Calculated properties

[GGA-PBEsol] Cs4KCuO2Te (space group P4/mmm), keeping the Cs4KCuO2Se lattice (remark: doubtful): average ε∞ = 3.867, directionally averaged long-wavelength refractive index = 1.966
[r²SCAN] CsICl2 (space group P63/mmc): average ε∞ = 2.350, directionally averaged long-wavelength refractive index = 1.533, refractive index difference ne − no = 0.365 [lab value: CsICl2 (R-3m): refractive index = 1.637 (at 589 nm, in the basal plane)]